| compound | space group | system | theory | remark | result | lab value |
|---|---|---|---|---|---|---|
| FeAl3Co4 | Im-3m, #229 | neutral cobalt-on-aluminum antisite (Co_Al), cell size N_atoms = 32 | PBE | - | DOS within ~0.4 eV of E_F 0.571 states/eV per atom; near-E_F spin polarization 0.47 %; total magnetic moment per cell 24.88 μB; largest atomic spin magnetic moment 2.685 μB | - |
| B1 cadmium sulphide | - | (110) facet, 13.4 Å slab | PBE | - | calculated bandgap 0.00 eV | bulk CdS (P63mc): band gap 2.4 eV (bulk) |
| S-phase Al2CuMg | - | - | PBE+D3(BJ) | - | DOS within ~0.2 eV of E_F 0.263 states/eV per atom | - |
| Si2N2O | Cmc21 | (110) surface, 9.4 Å film | r2SCAN | - | calculated bandgap 4.23 eV | - |
| AgCo | R-3m, #166 | (10-10) facet, 3.9 Å slab | r2SCAN | doubtful: it includes the strain energy of another functional's geometry | γ_surf 1.30 J/m2 | - |
| tantalum monocarbide (TaC) | P6_3mc, #186 | (11-20) facet, 3.4 Å slab | PBE | doubtful | vacuum work function 3.83 eV | TaC (Fm-3m): work function 3.7 eV (in vacuum, approximate) |
| scandium tantalate (ScTaO4) | P2_1, #4 | - | PBEsol | doubtful | hole effective mass (harmonic mean over directions) 3.323 mₑ | - |
| PdTeSe | P3m1 | - | PBEsol | - | a 3.907 angstrom; c-axis lattice parameter 4.865 angstrom; density 8.079 g cm⁻³; mean distance to the closest neighbouring atom 2.604 angstrom; minimum distance between any two atoms 2.572 angstrom | - |
| NbVO4 | P-42_1m, #113 | (100) facet, 9.4 Å slab | LDA | - | vacuum work function 5.48 eV | - |
| TiSiC2 | P6_3mc, #186 | - | PBE | - | a 3.237 angstrom; c-axis lattice parameter 10.42 angstrom; density 3.511 g cm⁻³; mean distance to the closest neighbouring atom 1.925 angstrom; minimum distance between any two atoms 1.886 angstrom | - |
| ordered AlP0.5As0.5 | P3m1, #156 | (11-20) facet, 15.7 Å slab | PBE | - | γ_surf 0.69 J/m2 | - |
| NbSi4C5 | Cm, #8 | phosphorus on the carbon site (P_C) (next to 4 Si), 1 out of 25 | PBEsol | - | a 5.469 angstrom; cell length b 16.07 angstrom; c-axis lattice parameter 3.121 angstrom; average of the 4 shortest interatomic distances from the doping site 2.205 angstrom; volumetric strain based on volume per atom 2.265 % | - |
| InAlAsP | P3m1 | (11-20) surface, 8.2 Å film | HSE06@PBE | - | ionization potential (IP) 5.85 eV | - |
| Ta2LuYO8 | P2, #3 | hafnium on the tantalum site (Hf_Ta) (site 2 of 2), 1 out of 4 | HSEsol | - | calculated largest eigenvalue gap in the neighborhood of the Fermi level 4.755 eV; calculated ε(lowest unoccupied) − ε(highest occupied) 0.510 eV; total magnetic moment per cell 1 μB; largest atomic spin magnetic moment 0.297 μB | - |
| InGa2AlO6 | Cm | Co substituting for Ga (site 1 of 2), 1 in 6 | HSE03 | doubtful | calculated largest eigenvalue gap in the neighborhood of the Fermi level 2.893 eV | - |
| chalcopyrite AgInS2 | I-42d | (110) surface, 8.4 Å film | r2SCAN | - | EA 4.48 eV | - |
| Zn5Sr | P6/mmm, #191 | - | PW91 | - | calculated bandgap 0.00 eV | - |
| TiHfAs2Br2 | Pm, #6 | - | LDA | - | calculated bandgap 0.88 eV | - |
| ordered Si0.5Ge0.5 | Fm-3m, #225 | - | GFN1-xTB (tight binding) | - | longitudinal sound velocity v_l (polycrystalline) 6.043 km/s; polycrystalline transverse sound velocity 3.048 km/s; Debye characteristic temperature from elastic data 385.6 K | - |
| Ga5AlP6 | Cm | (010) surface, 17.3 Å film | HSE06@PBE | - | EA 4.11 eV | - |
| ilmenite-type LN | - | (10-11) facet, 13.0 Å slab | r2SCAN+D3(BJ) | - | calculated lowest direct band-gap energy E_dir 4.128 eV | bulk LiNbO3 (R3c): smallest direct gap 3.8 eV (single crystal, optical absorption) |
| WMoPt2 | Pmm2 | Cr substituting for Mo, 1 in 8 | PBEsol | - | substitutional energy 0.44 eV | - |
| ordered WS1.5Se0.5 | P-6m2, #187 | tantalum on the tungsten site (Ta_W) (site 3 of 3), Ta doping level: 25% | PBE+D3(BJ) | doubtful | total magnetic moment per cell 0.138 μB; largest atomic spin magnetic moment 0.063 μB | - |
| Al5GaAs6 | C2/m, #12 | (100) facet, 13.4 Å slab | LDA | doubtful: it includes the strain energy of another functional's geometry | γ_surf 0.79 J/m2 | - |
| Si2GeC | P-4m2 | - | PET-OMAD-S (machine-learned potential) | - | bulk modulus B_0 123 GPa | - |
| AuAsO4 | C2/c | - | PBE | - | As–neighbour distance averaged over the 4 closest atoms 1.739 angstrom | - |
| LiRbSe | P4/nmm, #129 | - | HSE06 | - | calculated largest eigenvalue gap in the neighborhood of the Fermi level 3.316 eV; calculated ε(lowest unoccupied) − ε(highest occupied) 3.316 eV | - |
| β-molybdenum disilicide | - | (0001) facet, 10.9 Å slab | r2SCAN | - | vacuum work function 4.11 eV | MoSi2 (I4/mmm): work function 4.73 eV |
| platinum ditelluride (PtTe2) | - | 2D form | PBEsol | - | EA 4.00 eV | - |
| AgAl | P-6m2 | (11-20) surface, 7.4 Å film | PBE | - | DOS within ~0.2 eV of E_F 0.343 states/eV per atom | - |
| ordered In0.5Ga0.5As | P3m1, #156 | silicon on the arsenic site (Si_As) (next to 3 Ga and 1 In), 1 out of 18 | PBE+D3(BJ) | - | calculated ε(lowest unoccupied) − ε(highest occupied) 0.000 eV | - |
| NiCoTiSi6 | P3m1, #156 | neutral titanium vacancy (V_Ti), vs. pure elements, 36 atoms/cell | PBEsol | - | ΔE_f 3.02 eV | - |